Compound; Space group; System; Method; Valence band maximum below the vacuum level [eV]
MgFeGaO4; P4122; (110) surface; r2SCAN+U; 5.28
orthorhombic AgIn2I3 (101) surface; Pnma, orthorhombic; -; r2SCAN+rVV10; 5.06
rhombohedral LaOF; R-3m; (0001) surface; r2SCAN+rVV10; 6.02
triclinic Ag2W2O7 (010) surface; P-1, triclinic; -; r²SCAN; 7.67
orthorhombic Ag4Sb2O5 (101) surface; Pnna, orthorhombic; -; r²SCAN; 5.54
tetragonal ZnIn2GeP4 (102) surface; I-42m, tetragonal; -; r²SCAN; 5.44
monoclinic AgAuS2 (100) surface; C2/m, monoclinic; -; r2SCAN+rVV10; 5.67
monoclinic MnSiO3 (110) surface; C2/c, monoclinic; -; r2SCAN+U; 6.12
monoclinic BiBO3 (100) surface; P21/c, monoclinic; -; r2SCAN+rVV10; 5.96
Na2SiP2; Ibam; (010) surface; r²SCAN; 3.50
rhombohedral ZnInAsS (11-20) surface; R3m, rhombohedral; -; r2SCAN+rVV10; 5.27
K2C2; I41/acd; (112) surface; r²SCAN; 3.53